Relaxed structures from a DFT study of Os on Al's site in AlN (P63mc)

They can include metastable forms and reference structures, such as a clean host or a free molecule. Learned potentials proposed many of the starting structures, and made any amorphous part.

A periodic cell (Al79N80Os, charge -3, net moment 2 μB), relaxed in HSE06:
160
Lattice="-12.4285 0 0 6.2142 -5.3817 9.9579 -1.5536 13.4542 0" pbc="T T T"
Al -12.406 1.775 0.023
Al -9.323 1.78 0.005
Al -6.237 1.773 0.02
Al -10.874 4.49 0.011
Al -7.772 4.484 0.008
Al -12.424 7.202 0.021
Al -9.326 7.2 0.02
Al -6.219 7.181 0.003
Al -3.104 7.183 0
Al -7.782 9.873 0.004
Al -4.662 9.87 0.006
Al -1.541 9.872 0.003
Al -6.235 12.541 0.024
Al -3.087 12.541 0.024
N -10.981 -0.835 1.783
N -7.661 -0.836 1.782
N -10.875 9.74 1.778
N -4.662 -0.923 1.916
N -1.552 -0.921 1.917
N -9.322 1.805 1.899
N -6.227 1.795 1.914
N -3.107 1.781 1.879
N 0.014 1.8 1.917
N -10.871 4.499 1.908
N -7.77 4.489 1.905
N -4.657 4.482 1.872
N -1.558 4.482 1.874
N -9.309 7.184 1.913
N -6.215 7.176 1.901
N -3.11 7.178 1.899
N -0.01 7.183 1.913
N -7.761 9.859 1.896
N -4.661 9.857 1.904
N -1.56 9.859 1.895
Al -10.832 0.827 2.513
Al -7.812 0.826 2.511
Al -4.675 0.878 2.47
Al -1.538 0.881 2.472
Al -9.325 3.579 2.489
Al -6.213 3.579 2.469
Al -3.106 3.575 2.453
Al 0 3.586 2.473
Al -10.874 6.306 2.487
Al -7.776 6.285 2.487
Al -4.66 6.272 2.464
Al -1.549 6.278 2.468
Al -9.362 9.045 2.512
Al -6.225 8.976 2.488
Al -3.097 8.976 2.486
Al 0.039 9.043 2.51
Al -7.85 11.657 2.511
Al -4.661 11.659 2.493
Al -1.471 11.656 2.511
Os -10.875 11.656 3.075
N -6.166 -1.795 4.422
N -3.107 -1.794 4.395
N -0.048 -1.794 4.422
N -7.743 0.941 4.422
N -4.654 0.898 4.383
N -1.56 0.901 4.388
N 1.527 0.942 4.426
N -9.323 3.586 4.392
N -6.202 3.599 4.373
N -3.109 3.584 4.364
N -0.009 3.602 4.381
N -7.76 6.262 4.385
N -4.659 6.28 4.368
N -1.565 6.264 4.373
N 1.554 6.267 4.393
N -9.296 8.919 4.42
N -0.026 8.92 4.418
N -6.214 8.968 4.387
N -3.109 8.971 4.386
Al -7.734 -0.878 4.98
Al -4.647 -0.895 4.987
Al -1.568 -0.894 4.986
Al 1.52 -0.879 4.98
Al -9.321 1.783 4.989
Al -6.198 1.807 4.973
Al -3.109 1.792 4.963
Al -0.015 1.811 4.98
Al -7.763 4.472 4.962
Al -4.656 4.488 4.952
Al -1.562 4.482 4.957
Al 1.551 4.478 4.973
Al -9.314 7.152 4.984
Al -6.216 7.175 4.959
Al -3.104 7.179 4.954
Al -0.009 7.152 4.978
Al 1.553 9.819 4.982
Al -7.779 9.87 4.985
Al -4.661 9.87 4.968
Al -1.543 9.87 4.984
N -9.321 -1.8 5.101
N -4.655 4.486 6.845
N -3.104 7.177 6.848
N 3.107 -3.698 6.939
N -6.215 -3.592 6.886
N -3.108 -3.584 6.862
N 0.001 -3.591 6.885
N -4.641 -0.891 6.893
N -1.574 -0.891 6.893
N -7.68 -0.847 6.938
N 1.467 -0.848 6.938
N -6.193 1.81 6.875
N -3.109 1.794 6.865
N -0.02 1.816 6.888
N 3.108 1.797 6.896
N -7.766 4.474 6.856
N -1.559 4.48 6.851
N 1.551 4.48 6.879
N -9.314 7.145 6.881
N -0.007 7.145 6.878
N -6.216 7.173 6.851
Al 3.108 -1.8 7.215
Al -3.106 3.587 7.448
Al -4.658 6.281 7.437
Al -6.196 -1.794 7.487
Al -3.108 -1.797 7.479
Al -0.018 -1.794 7.485
Al -7.747 0.913 7.482
Al -4.658 0.902 7.475
Al -1.561 0.901 7.474
Al 1.537 0.912 7.48
Al -6.208 3.594 7.452
Al -0.01 3.598 7.47
Al 3.11 3.589 7.469
Al -7.763 6.264 7.455
Al -1.561 6.268 7.454
Al 1.553 6.275 7.478
Al -0.009 8.941 7.486
Al 3.116 8.942 7.488
Al -6.213 8.97 7.454
Al -3.109 8.971 7.453
N -4.65 -4.478 9.331
N -1.566 -4.478 9.33
N 3.108 -1.802 9.298
N -6.225 3.591 9.328
N -3.095 3.586 9.325
N -7.771 6.263 9.332
N -4.66 6.277 9.301
N -1.552 6.262 9.33
N 1.533 -4.504 9.388
N 4.682 -4.503 9.389
N -6.196 -1.806 9.388
N -3.109 -1.793 9.377
N -0.018 -1.807 9.386
N -4.659 0.906 9.377
N -1.56 0.901 9.376
N 1.55 0.914 9.383
N 4.667 0.916 9.384
N -0.002 3.593 9.369
N 3.106 3.595 9.368
N 1.553 6.279 9.376
Al 3.107 -3.584 9.912
Al 1.569 -0.914 9.903
Al 4.648 -0.909 9.907
Al -4.66 4.499 9.937
Al -6.202 7.167 9.94
Al -3.12 7.168 9.94

A periodic cell (Al79N80Os, charge -1, net moment 2 μB), relaxed in HSE06:
160
Lattice="-12.4285 0 0 6.2142 -5.3817 9.9579 -1.5536 13.4542 0" pbc="T T T"
Al -12.456 1.828 0.011
Al -9.294 1.826 0.011
Al -7.749 4.498 0.007
Al -4.664 4.483 0.004
Al -1.569 4.498 0.002
Al -9.308 7.149 0.007
Al -6.21 7.18 0.003
Al -3.123 7.158 0.007
Al -10.86 9.82 0.013
Al -1.569 9.823 0.011
Al -7.77 9.867 0
Al -9.294 12.561 0.012
Al -6.214 12.564 0.007
Al -3.135 12.563 0.011
N -10.874 -0.897 1.868
N -7.754 -0.893 1.909
N -4.66 -0.892 1.909
N -1.567 -0.891 1.908
N -9.307 1.806 1.908
N -6.21 1.795 1.9
N -3.111 1.797 1.901
N -0.014 1.806 1.909
N -10.875 4.48 1.9
N -7.759 4.491 1.912
N -4.662 4.487 1.909
N -1.56 4.487 1.905
N -9.313 7.161 1.912
N -6.212 7.175 1.907
N -3.115 7.165 1.912
N -0.001 7.166 1.901
N -10.872 9.844 1.908
N -1.556 9.845 1.907
N -7.763 9.862 1.908
N -4.664 9.864 1.907
Al -10.875 0.884 2.436
Al -10.887 11.664 2.436
Al -1.541 11.665 2.436
Al -7.767 0.896 2.49
Al -4.661 0.897 2.494
Al -1.554 0.897 2.49
Al -9.32 3.591 2.49
Al -6.213 3.584 2.493
Al -3.107 3.587 2.493
Al -0.002 3.591 2.493
Al -10.875 6.272 2.488
Al -7.758 6.28 2.51
Al -4.668 6.278 2.509
Al -1.556 6.277 2.494
Al -9.319 8.963 2.489
Al -6.213 8.965 2.501
Al -3.109 8.966 2.489
Al 0 8.964 2.49
Al -7.766 11.66 2.491
Al -4.662 11.661 2.491
N -9.323 -1.795 4.364
N -6.212 -1.794 4.389
N -3.109 -1.794 4.389
N 0.001 -1.795 4.364
N -7.766 0.898 4.39
N -4.66 0.896 4.395
N -1.555 0.899 4.391
N 1.552 0.897 4.365
N -9.323 3.591 4.389
N -6.213 3.581 4.388
N -3.106 3.586 4.391
N -0.001 3.593 4.395
N -7.756 6.282 4.419
N -4.671 6.281 4.418
N -1.554 6.276 4.391
N 1.553 6.276 4.387
N -9.322 8.967 4.384
N -6.214 8.957 4.413
N -3.107 8.968 4.385
N -0.001 8.964 4.389
Al -7.774 -0.901 4.965
Al -4.66 -0.9 4.984
Al -1.547 -0.9 4.965
Al 1.553 -0.897 4.952
Al -9.327 1.79 4.965
Al -6.215 1.789 4.984
Al -3.106 1.791 4.983
Al 0.005 1.792 4.967
Al -7.767 4.475 4.982
Al -4.662 4.475 4.983
Al -1.555 4.484 4.987
Al 1.555 4.486 4.985
Al -9.327 7.178 4.98
Al -6.214 7.176 5.044
Al -3.102 7.179 4.981
Al 0 7.174 4.981
Al -7.774 9.868 4.977
Al -4.654 9.868 4.978
Al -1.553 9.871 4.965
Al 1.552 9.871 4.965
N -6.231 -3.578 6.862
N -3.09 -3.578 6.863
N 0.003 -3.585 6.87
N 3.104 -3.584 6.869
N -7.775 -0.896 6.868
N -4.659 -0.903 6.885
N -1.546 -0.896 6.868
N 1.552 -0.897 6.863
N -6.214 1.784 6.882
N -3.104 1.785 6.88
N 0.003 1.796 6.872
N 3.102 1.788 6.869
N -7.768 4.462 6.866
N -4.66 4.461 6.867
N -1.556 4.484 6.888
N 1.556 4.486 6.885
N -9.336 7.183 6.865
N -3.092 7.182 6.866
N 0 7.176 6.876
N -6.213 7.176 7.007
Al -6.224 -1.791 7.474
Al -3.096 -1.791 7.476
Al 0.003 -1.794 7.461
Al 3.103 -1.793 7.46
Al -7.774 0.895 7.464
Al -4.659 0.891 7.474
Al -1.547 0.894 7.465
Al 1.552 0.893 7.462
Al -6.214 3.583 7.473
Al -3.106 3.577 7.484
Al 0.001 3.588 7.474
Al 3.106 3.578 7.478
Al -7.819 6.246 7.493
Al -4.61 6.245 7.494
Al -1.55 6.282 7.482
Al 1.551 6.283 7.482
Al -6.214 9.034 7.49
Al -3.106 8.969 7.467
Al 0 8.971 7.462
Al 3.106 8.971 7.467
N -4.662 -4.178 9.322
N -4.416 6.123 9.326
N 4.416 6.126 9.325
N -1.537 -4.476 9.365
N 1.554 -4.478 9.365
N 4.644 -4.473 9.365
N -6.246 -1.752 9.369
N -3.074 -1.752 9.372
N 0.006 -1.793 9.367
N 3.098 -1.788 9.366
N -4.657 0.889 9.374
N -1.535 0.896 9.367
N 1.545 0.885 9.366
N 4.648 0.9 9.368
N -3.083 3.537 9.378
N 3.081 3.541 9.375
N -6.215 3.563 9.369
N 0.002 3.586 9.372
N -1.52 6.281 9.376
N 1.52 6.284 9.375
Os -6.212 7.192 9.654
Al 0.006 -3.585 9.955
Al 3.101 -3.582 9.955
Al -4.661 -0.91 9.952
Al -6.216 1.779 9.956
Al 1.556 4.489 9.957

A periodic cell (Al79N80Os, net moment 1 μB), relaxed in HSE06:
160
Lattice="-12.4285 0 0 6.2142 -5.3817 9.9579 -1.5536 13.4542 0" pbc="T T T"
Al -10.887 4.469 0.001
Al -7.758 4.47 0.004
Al -4.657 4.483 0
Al -12.428 7.175 0.004
Al -6.214 7.174 0.004
Al -3.107 7.176 0.005
Al -4.656 9.868 0
Al -1.559 9.869 0
Al -9.321 12.57 -0.001
N -10.89 -0.865 1.897
N -7.767 -0.872 1.897
N -4.644 -0.866 1.9
N -1.555 -0.894 1.9
N -9.325 1.795 1.899
N -6.202 1.79 1.902
N -3.101 1.805 1.901
N -0.015 1.791 1.9
N -10.901 4.441 1.901
N -7.744 4.441 1.903
N -4.655 4.485 1.904
N -1.556 4.488 1.901
N -9.321 6.911 1.859
N -6.218 7.174 1.907
N -3.107 7.178 1.907
N 0.004 7.176 1.907
N -4.648 9.87 1.898
N -1.566 9.872 1.898
N -11 9.992 1.872
N -7.641 9.991 1.872
Os -9.321 8.882 2.182
Al -10.885 0.913 2.49
Al -7.766 0.914 2.489
Al -4.647 0.91 2.497
Al -1.559 0.895 2.494
Al -9.323 3.584 2.489
Al -6.196 3.572 2.499
Al -3.104 3.593 2.497
Al -0.02 3.572 2.498
Al -10.913 6.214 2.516
Al -7.731 6.214 2.517
Al -4.657 6.277 2.495
Al -1.557 6.278 2.495
Al -6.19 8.974 2.503
Al -3.107 8.974 2.492
Al -0.023 8.976 2.503
Al -10.882 11.721 2.507
Al -7.76 11.72 2.507
Al -4.662 11.664 2.486
Al -1.552 11.668 2.486
N -9.322 8.949 4.326
N -9.321 -1.777 4.397
N -6.215 -1.778 4.396
N -3.108 -1.794 4.388
N 0.001 -1.791 4.388
N -7.767 0.905 4.39
N -4.654 0.902 4.401
N -1.559 0.898 4.399
N 1.551 0.903 4.392
N -9.322 3.587 4.392
N -6.205 3.586 4.403
N -3.106 3.589 4.401
N -0.01 3.585 4.402
N -7.758 6.262 4.401
N -4.659 6.275 4.398
N -1.555 6.275 4.398
N 1.543 6.262 4.4
N -6.208 8.967 4.391
N -3.107 8.972 4.391
N -0.006 8.968 4.391
Al -9.322 7.172 4.947
Al -7.781 9.862 4.934
Al 1.566 9.864 4.934
Al -7.768 -0.889 4.985
Al -4.657 -0.897 4.982
Al -1.555 -0.9 4.977
Al 1.551 -0.892 4.983
Al -9.322 1.794 4.981
Al -6.213 1.792 4.984
Al -3.106 1.799 4.997
Al -0.002 1.791 4.984
Al -7.766 4.474 4.988
Al -4.655 4.483 4.997
Al -1.559 4.484 4.998
Al 1.551 4.475 4.988
Al -6.215 7.175 4.982
Al -3.107 7.18 4.978
Al 0 7.176 4.981
Al -4.661 9.869 4.981
Al -1.554 9.87 4.98
N -6.222 -3.592 6.85
N -3.108 -3.586 6.88
N 0.002 -3.587 6.877
N 3.114 -3.59 6.851
N -7.768 -0.893 6.882
N -4.659 -0.902 6.878
N -1.553 -0.902 6.876
N 1.553 -0.896 6.881
N -6.217 1.793 6.881
N -3.106 1.799 6.91
N 0.002 1.792 6.881
N 3.107 1.793 6.882
N -7.768 4.481 6.885
N -4.65 4.48 6.911
N -1.564 4.48 6.911
N 1.553 4.481 6.884
N -9.322 7.175 6.862
N -6.215 7.176 6.877
N -3.106 7.182 6.874
N 0.002 7.176 6.877
Al -6.218 -1.802 7.456
Al -3.107 -1.794 7.47
Al 0.002 -1.795 7.468
Al 3.109 -1.799 7.458
Al -7.77 0.897 7.474
Al -4.671 0.888 7.465
Al -1.544 0.887 7.465
Al 1.556 0.895 7.473
Al -6.219 3.584 7.472
Al -3.107 3.583 7.518
Al 0.005 3.583 7.472
Al 3.107 3.585 7.472
Al -7.771 6.281 7.462
Al -4.66 6.291 7.465
Al -1.554 6.291 7.465
Al 1.556 6.28 7.462
Al -6.222 8.974 7.456
Al -3.106 8.975 7.467
Al 0.008 8.974 7.456
Al 3.106 8.967 7.455
N -4.666 -4.475 9.359
N -1.552 -4.474 9.367
N 1.56 -4.477 9.358
N 4.658 -4.486 9.359
N -6.223 -1.801 9.359
N -3.107 -1.791 9.371
N 0.007 -1.797 9.366
N 3.108 -1.794 9.362
N -4.68 0.879 9.356
N -1.535 0.879 9.356
N 1.555 0.897 9.374
N 4.659 0.898 9.374
N -6.222 3.585 9.366
N 0.007 3.584 9.366
N 3.107 3.586 9.37
N -7.768 6.281 9.366
N -4.66 6.302 9.354
N -1.554 6.301 9.355
N 1.553 6.28 9.366
N -3.107 3.574 9.504
Al -3.107 1.71 9.942
Al -6.222 -3.589 9.955
Al -3.11 -3.586 9.955
Al 0.007 -3.588 9.956
Al 3.11 -3.585 9.956
Al 4.659 -0.899 9.955
Al -4.703 4.524 9.956
Al -1.512 4.523 9.956
Al -6.218 7.189 9.956
Al 0.005 7.188 9.957
Al 3.106 7.178 9.956

A periodic cell (Al79N80Os, charge +2, net moment 1 μB), relaxed in HSE06:
160
Lattice="-12.4285 0 0 6.2142 -5.3817 9.9579 -1.5536 13.4542 0" pbc="T T T"
Al -6.201 1.804 0.001
Al -3.124 1.803 0.002
Al -12.51 1.856 0.034
Al -9.255 1.857 0.022
Al -10.877 4.496 0.003
Al -7.758 4.499 0.007
Al -4.662 4.489 0.009
Al -1.566 4.498 0.003
Al -12.433 7.16 0.001
Al -9.311 7.161 0.006
Al -6.212 7.175 0.012
Al -3.115 7.168 0.008
Al -10.863 9.766 0.035
Al -1.566 9.803 0.027
Al -7.757 9.856 0.008
Al -4.666 9.86 0.008
Al -9.234 12.586 0.023
Al -6.207 12.558 0
Al -3.165 12.581 0.027
N -10.877 -0.898 1.788
N -7.763 -0.895 1.893
N -4.66 -0.896 1.897
N -1.557 -0.892 1.901
N -9.318 1.797 1.892
N -6.216 1.792 1.896
N -3.108 1.793 1.898
N -0.005 1.797 1.902
N -10.876 4.483 1.899
N -7.768 4.487 1.908
N -4.661 4.486 1.912
N -1.553 4.484 1.9
N -9.318 7.173 1.909
N -6.213 7.176 1.92
N -3.109 7.174 1.911
N 0 7.176 1.899
N -10.875 9.862 1.904
N -7.765 9.866 1.91
N -4.662 9.867 1.911
N -1.552 9.861 1.901
Al -10.872 0.929 2.483
Al -7.761 0.903 2.5
Al -4.661 0.899 2.493
Al -1.563 0.903 2.505
Al -9.323 3.601 2.497
Al -6.214 3.586 2.491
Al -3.106 3.588 2.492
Al -0.002 3.601 2.501
Al -10.876 6.278 2.491
Al -7.765 6.279 2.502
Al -4.661 6.276 2.503
Al -1.553 6.276 2.492
Al -9.313 8.962 2.499
Al -6.213 8.967 2.502
Al -3.113 8.964 2.497
Al -0.002 8.959 2.504
Al -10.847 11.649 2.484
Al -1.579 11.647 2.476
Al -7.757 11.658 2.497
Al -4.669 11.66 2.497
N -9.333 -1.785 4.366
N -6.218 -1.787 4.39
N -3.105 -1.788 4.392
N 0.011 -1.786 4.365
N -7.771 0.898 4.388
N -4.661 0.898 4.39
N -1.552 0.898 4.392
N 1.553 0.886 4.365
N -9.326 3.584 4.39
N -6.215 3.583 4.392
N -3.103 3.584 4.391
N 0.002 3.586 4.393
N -7.765 6.28 4.421
N -4.662 6.28 4.425
N -1.55 6.276 4.391
N 1.552 6.277 4.389
N -9.326 8.975 4.393
N -6.215 8.97 4.423
N -3.102 8.975 4.394
N 0 8.97 4.393
Al -7.773 -0.891 4.978
Al -4.661 -0.891 4.98
Al -1.548 -0.891 4.976
Al 1.552 -0.894 4.988
Al -9.324 1.79 4.979
Al -6.214 1.789 4.981
Al -3.107 1.791 4.982
Al 0 1.793 4.979
Al -7.77 4.469 4.972
Al -4.657 4.466 4.967
Al -1.551 4.481 4.98
Al 1.551 4.484 4.981
Al -9.335 7.18 4.971
Al -6.214 7.175 4.977
Al -3.09 7.181 4.968
Al 0.002 7.174 4.978
Al -7.781 9.879 4.97
Al -4.648 9.879 4.97
Al -1.547 9.873 4.976
Al 1.547 9.872 4.977
N -6.227 -3.576 6.876
N -3.096 -3.577 6.878
N 0.002 -3.58 6.876
N 3.104 -3.58 6.876
N -7.776 -0.895 6.875
N -4.662 -0.897 6.881
N -1.546 -0.896 6.875
N 1.553 -0.895 6.878
N -6.216 1.789 6.881
N -3.104 1.787 6.881
N 0.005 1.792 6.877
N 3.101 1.789 6.876
N -7.77 4.471 6.877
N -4.657 4.466 6.878
N -1.551 4.482 6.882
N 1.554 4.485 6.882
N -9.331 7.183 6.876
N -3.091 7.181 6.878
N 0.002 7.179 6.879
N -6.209 7.179 6.98
Al -4.614 6.25 7.369
Al -7.81 6.254 7.401
Al -6.216 9.025 7.372
Al -6.222 -1.775 7.461
Al -3.1 -1.774 7.459
Al 0.003 -1.788 7.473
Al 3.102 -1.788 7.472
Al -7.774 0.898 7.466
Al -4.659 0.898 7.468
Al -1.546 0.898 7.467
Al 1.551 0.896 7.476
Al -6.216 3.574 7.462
Al -3.094 3.572 7.465
Al 0.003 3.582 7.47
Al 3.097 3.576 7.464
Al -1.537 6.271 7.459
Al 1.546 6.275 7.462
Al -3.095 8.978 7.455
Al 0 8.973 7.461
Al 3.094 8.977 7.46
N -7.803 6.26 9.344
N -1.559 -4.487 9.363
N 1.55 -4.489 9.364
N 4.655 -4.484 9.367
N -4.683 -4.414 9.352
N -6.219 -1.779 9.364
N -3.106 -1.778 9.363
N -0.001 -1.792 9.373
N 3.104 -1.791 9.372
N -4.659 0.902 9.371
N -1.547 0.899 9.371
N 1.551 0.897 9.376
N 4.654 0.902 9.368
N -6.217 3.587 9.369
N -3.097 3.579 9.37
N 0.003 3.584 9.374
N 3.102 3.586 9.369
N -4.609 6.226 9.354
N -1.544 6.269 9.364
N 1.556 6.273 9.366
Os -6.158 7.206 9.738

A periodic cell (Al79N80Os, charge +3, net moment 2 μB), relaxed in HSE06:
160
Lattice="-12.4285 0 0 6.2142 -5.3817 9.9579 -1.5536 13.4542 0" pbc="T T T"
Al -6.193 1.809 0.002
Al -3.128 1.81 0.002
Al -12.517 1.86 0.026
Al -9.233 1.859 0.027
Al -10.874 4.496 0.003
Al -7.757 4.499 0.006
Al -4.662 4.49 0.01
Al -1.565 4.498 0.001
Al -12.429 7.151 -0.001
Al -9.312 7.161 0.003
Al -6.213 7.175 0.013
Al -3.117 7.161 0.006
Al -10.864 9.758 0.026
Al -1.565 9.758 0.026
Al -7.758 9.857 0.007
Al -4.671 9.857 0.008
Al -9.225 12.602 0.026
Al -3.203 12.603 0.026
N -10.875 -0.896 1.779
N -7.767 -0.894 1.892
N -4.66 -0.895 1.893
N -1.554 -0.894 1.892
N -9.319 1.793 1.893
N -6.216 1.791 1.897
N -3.104 1.791 1.896
N -0.003 1.794 1.891
N -10.876 4.482 1.899
N -7.768 4.485 1.907
N -4.66 4.484 1.911
N -1.553 4.484 1.897
N -9.32 7.174 1.906
N -6.214 7.176 1.923
N -3.107 7.175 1.908
N 0 7.178 1.896
N -10.876 9.865 1.893
N -7.768 9.868 1.908
N -4.66 9.868 1.909
N -1.552 9.865 1.894
Al -7.756 0.906 2.508
Al -4.66 0.9 2.493
Al -1.565 0.906 2.508
Al -10.876 0.977 2.509
Al -9.321 3.606 2.498
Al -6.212 3.587 2.491
Al -3.106 3.588 2.492
Al -0.004 3.607 2.499
Al -10.877 6.277 2.49
Al -7.768 6.277 2.497
Al -4.659 6.274 2.498
Al -1.552 6.275 2.49
Al -9.309 8.958 2.496
Al -6.214 8.969 2.498
Al -3.12 8.958 2.497
Al 0 8.954 2.506
Al -10.808 11.622 2.509
Al -1.621 11.623 2.509
Al -7.751 11.658 2.498
Al -4.676 11.658 2.498
N -9.333 -1.785 4.37
N -6.218 -1.786 4.389
N -3.102 -1.787 4.39
N 0.011 -1.786 4.37
N -7.771 0.897 4.391
N -4.659 0.897 4.389
N -1.55 0.897 4.39
N 1.552 0.885 4.37
N -9.327 3.58 4.39
N -6.215 3.582 4.393
N -3.102 3.583 4.39
N 0.002 3.582 4.389
N -7.772 6.277 4.418
N -4.658 6.279 4.419
N -1.549 6.276 4.39
N 1.55 6.276 4.389
N -9.329 8.976 4.391
N -6.214 8.975 4.417
N -3.1 8.977 4.392
N 0 8.972 4.391
Al -6.214 7.175 4.947
Al -7.768 -0.889 4.985
Al -4.66 -0.89 4.98
Al -1.553 -0.887 4.986
Al 1.553 -0.893 4.998
Al -9.32 1.791 4.986
Al -6.211 1.788 4.981
Al -3.107 1.792 4.982
Al -0.005 1.796 4.988
Al -7.771 4.465 4.965
Al -4.656 4.465 4.962
Al -1.551 4.48 4.978
Al 1.549 4.482 4.98
Al -9.34 7.181 4.963
Al -3.089 7.18 4.963
Al 0 7.172 4.978
Al -7.781 9.88 4.966
Al -4.647 9.88 4.966
Al -1.546 9.868 4.984
Al 1.546 9.868 4.983
N -6.224 -3.58 6.879
N -3.097 -3.58 6.88
N 0.003 -3.579 6.878
N 3.104 -3.58 6.877
N -7.775 -0.897 6.877
N -4.66 -0.898 6.879
N -1.547 -0.897 6.879
N 1.553 -0.895 6.88
N -6.215 1.787 6.881
N -3.104 1.788 6.881
N 0.004 1.791 6.88
N 3.101 1.788 6.879
N -7.771 4.471 6.881
N -4.659 4.472 6.88
N -1.551 4.482 6.88
N 1.553 4.484 6.88
N -9.332 7.183 6.879
N -6.215 7.176 6.927
N -3.096 7.182 6.879
N 0 7.179 6.879
Al -7.8 6.26 7.332
Al -4.629 6.26 7.331
Al -6.214 9.007 7.334
Al -6.218 -1.775 7.458
Al -3.102 -1.775 7.46
Al 0.003 -1.788 7.477
Al 3.103 -1.788 7.475
Al -7.773 0.896 7.466
Al -4.657 0.897 7.466
Al -1.548 0.898 7.47
Al 1.55 0.896 7.479
Al -6.214 3.57 7.453
Al -3.093 3.574 7.459
Al 0.001 3.582 7.47
Al 3.092 3.575 7.46
Al -1.54 6.27 7.455
Al 1.54 6.271 7.456
Al -3.093 8.979 7.454
Al 0 8.973 7.463
Al 3.092 8.98 7.453
N -4.661 -4.482 9.36
N -1.551 -4.483 9.362
N 1.553 -4.489 9.365
N 4.657 -4.482 9.361
N -6.212 -1.786 9.361
N -3.108 -1.786 9.364
N 0 -1.791 9.375
N 3.105 -1.79 9.372
N -4.657 0.899 9.369
N -1.549 0.9 9.372
N 1.549 0.897 9.377
N 4.656 0.902 9.368
N -6.215 3.586 9.363
N -3.101 3.587 9.366
N 0 3.585 9.374
N 3.1 3.587 9.367
N -7.771 6.279 9.359
N -4.659 6.279 9.36
N -1.553 6.27 9.362
N 1.553 6.27 9.362
Os -6.215 7.176 9.836
Al 0 7.177 9.955

A periodic cell (Al79N80Os, charge +2, net moment 1 μB), relaxed in HSE06:
160
Lattice="-12.4285 0 0 6.2142 -5.3817 9.9579 -1.5536 13.4542 0" pbc="T T T"
Al -6.197 1.802 0.001
Al -12.494 1.857 0.02
Al -9.24 1.854 0.032
Al -10.87 4.495 0.001
Al -7.755 4.5 0.007
Al -4.66 4.487 0.008
Al -1.561 4.498 0
Al -9.313 7.168 0.004
Al -6.213 7.175 0.01
Al -3.117 7.16 0.006
Al -10.862 9.803 0.025
Al -1.566 9.765 0.032
Al -7.761 9.859 0.006
Al -4.67 9.856 0.007
Al -9.262 12.58 0.026
Al -3.194 12.587 0.022
N -10.871 -0.898 1.785
N -7.762 -0.893 1.9
N -4.659 -0.896 1.896
N -1.556 -0.895 1.891
N -9.315 1.796 1.902
N -6.212 1.792 1.897
N -3.104 1.792 1.894
N -0.002 1.797 1.89
N -10.874 4.483 1.898
N -7.766 4.487 1.909
N -4.658 4.486 1.909
N -1.551 4.484 1.897
N -9.317 7.173 1.909
N -6.213 7.175 1.919
N -3.109 7.173 1.908
N 0 7.176 1.897
N -10.874 9.861 1.9
N -7.765 9.866 1.909
N -4.661 9.866 1.909
N -1.552 9.861 1.902
Al -10.878 0.928 2.481
Al -7.757 0.902 2.503
Al -4.658 0.899 2.491
Al -1.559 0.903 2.499
Al -9.321 3.599 2.498
Al -6.211 3.586 2.491
Al -3.104 3.588 2.49
Al 0 3.601 2.496
Al -10.876 6.277 2.489
Al -7.765 6.278 2.502
Al -4.661 6.276 2.501
Al -1.552 6.276 2.49
Al -9.314 8.964 2.495
Al -6.214 8.967 2.501
Al -3.115 8.962 2.498
Al 0.002 8.958 2.502
Al -10.849 11.646 2.474
Al -1.58 11.649 2.482
Al -7.758 11.66 2.496
Al -4.67 11.658 2.495
N -9.332 -1.786 4.363
N -6.215 -1.788 4.39
N -3.102 -1.788 4.388
N 0.011 -1.786 4.364
N -7.768 0.899 4.391
N -4.658 0.898 4.388
N -1.55 0.898 4.386
N 1.553 0.885 4.363
N -9.326 3.583 4.391
N -6.213 3.583 4.391
N -3.103 3.585 4.388
N 0.002 3.584 4.388
N -7.767 6.279 4.423
N -4.663 6.281 4.419
N -1.551 6.276 4.389
N 1.55 6.276 4.388
N -9.326 8.975 4.391
N -6.213 8.969 4.422
N -3.102 8.974 4.392
N 0.001 8.97 4.391
Al -7.772 -0.892 4.974
Al -4.658 -0.891 4.979
Al -1.547 -0.891 4.977
Al 1.555 -0.895 4.986
Al -9.323 1.789 4.976
Al -6.21 1.789 4.98
Al -3.104 1.792 4.979
Al 0.001 1.793 4.978
Al -7.769 4.465 4.968
Al -4.656 4.469 4.969
Al -1.551 4.481 4.978
Al 1.55 4.482 4.979
Al -9.338 7.181 4.966
Al -6.213 7.175 4.976
Al -3.093 7.179 4.97
Al -0.001 7.173 4.977
Al -7.779 9.878 4.968
Al -4.646 9.878 4.969
Al -1.547 9.871 4.976
Al 1.548 9.873 4.974
N -6.225 -3.577 6.875
N -3.093 -3.576 6.876
N 0.004 -3.58 6.875
N 3.106 -3.581 6.874
N -7.774 -0.896 6.872
N -4.657 -0.897 6.879
N -1.544 -0.895 6.874
N 1.554 -0.896 6.876
N -6.213 1.788 6.881
N -3.102 1.789 6.879
N 0.005 1.792 6.875
N 3.101 1.787 6.874
N -7.771 4.466 6.877
N -4.658 4.471 6.876
N -1.552 4.483 6.88
N 1.553 4.483 6.88
N -9.336 7.181 6.876
N -3.096 7.182 6.874
N -0.001 7.178 6.877
N -6.219 7.178 6.979
Al -7.814 6.25 7.367
Al -4.617 6.253 7.399
Al -6.212 9.025 7.371
Al -6.219 -1.774 7.456
Al -3.097 -1.776 7.462
Al 0.004 -1.789 7.472
Al 3.105 -1.788 7.469
Al -7.772 0.897 7.463
Al -4.656 0.898 7.466
Al -1.546 0.898 7.467
Al 1.551 0.895 7.474
Al -6.211 3.574 7.46
Al -3.096 3.576 7.463
Al 0 3.582 7.468
Al 3.094 3.572 7.462
Al -1.544 6.274 7.46
Al 1.538 6.272 7.458
Al -3.093 8.976 7.459
Al 0.001 8.973 7.46
Al 3.096 8.978 7.453
N -4.625 6.26 9.344
N -1.547 -4.485 9.366
N 1.557 -4.488 9.363
N 4.667 -4.486 9.36
N -4.638 -4.414 9.35
N -6.213 -1.779 9.359
N -3.1 -1.78 9.366
N 0.001 -1.792 9.373
N 3.108 -1.791 9.369
N -4.655 0.9 9.369
N -1.548 0.901 9.37
N 1.549 0.894 9.374
N 4.657 0.903 9.366
N -6.211 3.587 9.367
N -3.102 3.587 9.368
N -0.001 3.584 9.372
N 3.097 3.578 9.368
N -7.82 6.226 9.352
N -1.554 6.272 9.364
N 1.544 6.269 9.362
Os -6.271 7.204 9.735
Al 3.095 -3.577 9.956
Al -6.211 1.777 9.957
Al -0.006 7.176 9.957
